Calculated properties

LDA predicts that Li2FeNiO4 in I-4m2, No. 119 has a volume per atom of 7.7 Å³/atom. LDA predicts that NaLiTa2O6 in R3, No. 146 has a calculated bandgap energy of 4.48 eV.